crystal; symmetry; case; theory; remark; E_surf [J m-2]; measured
PbSn3O8; Cmmm; (100) surface, 3.4 Å film; SevenNet-0 (machine-learned potential); -; 1.21; -
fcc titanium; -; (110) surface plane, thickness t = 5.7 Å; MEAM (force field); -; 2.25; Ti (phase not stated): mean surface energy = 1.7 J/m² (high temperature, printed temperature unit doubtful)
W2GeSi3; Amm2; (010) surface, 9.2 Å film; PET-OMAD-S (machine-learned potential); -; 2.07; -
gallium antimonide; -; (110) surface plane, thickness t = 17.6 Å; PBE+D3; doubtful: it includes the strain energy of another functional's geometry; 0.63; -
NiAs-type SnCu; P63/mmc; (10-10) surface, 7.1 Å film; PET-OMat-S (machine-learned potential); -; 0.69; -
zinc oxide; -; (101̄0) surface plane, thickness t = 8.4 Å; PW91; doubtful: it includes the strain energy of another functional's geometry; 0.93; -
silver; -; (111) surface plane, thickness t = 11.7 Å; PBE+D3(BJ); -; 1.31; Ag (Fm-3m): mean surface energy = 1.12 J/m² (at the melting point)
Ti₂FeS₄; #12; (001) surface plane, thickness t = 10.0 Å; GGA-PBE; doubtful; 1.46; -
palladium monosilicide; #129; (001) surface plane, thickness t = 20.1 Å; r²SCAN; doubtful: it includes the strain energy of another functional's geometry; 1.08; -
Zn₂PI; #156; (112̄0) surface plane, thickness t = 4.0 Å; revPBE+D3; doubtful: it includes the strain energy of another functional's geometry; 0.49; -
CuCo; #59; (001) surface plane, thickness t = 5.0 Å; GGA-PBEsol; -; 2.14; -
MgSnN2; P-6m2; (11-20) surface, 7.5 Å film; SevenNet-0 (machine-learned potential); -; 1.15; -